{"formula": "benzaldehyde adsorbed on amorphous SiO2 with 4.1 Si-CH3 per nm²", "case": "coverage 0.69 per nm², reacted: C8H9O (with CH3 from the surface, on Si)", "xc": "r2SCAN+rVV10", "remark": "not checked against measurements; one small patch, and a learned potential made the glass; other products may be lower", "reactive adsorption energy from the gas (negative if exothermic) [eV]": -1.89}
{"formula": "acetylacetone (enol) adsorbed on Si(110), with one H on each top Si atom", "case": "coverage 0.80 per nm², reacted: C5H9O2 (with H from the surface, on Si), 1 C-H bond opened and 1 C-H bond formed", "xc": "r2SCAN+rVV10", "remark": "not checked against measurements; other products may be lower", "reactive adsorption energy from the gas (negative if exothermic) [eV]": -1.05}
{"formula": "Cr(CO)6 on an otherwise clean Ru(0001) surface", "case": "coverage 0.99 per nm², reacted: split into CrC4O4 (on Ru) and 2 × CO (on Ru), 2 Cr-C bonds opened", "xc": "rev-vdW-DF2", "remark": "the same calculation in r2SCAN+rVV10 missed its lab check; other products may be lower", "reactive adsorption energy from the gas (negative if exothermic) [eV]": -3.76}
{"formula": "NF3 adsorbed on hydroxylated monoclinic HfO2(-111), with 2.3 terminal OH and 2.3 bridging OH per nm²", "case": "coverage 0.76 per nm², reacted: split into NF (on O) and 2 × F (on Hf), 2 F-N bonds opened", "xc": "RPBE-D3//r2SCAN+rVV10", "remark": "not checked against measurements; other products may be lower", "reactive adsorption energy from the gas (negative if exothermic) [eV]": -3.93}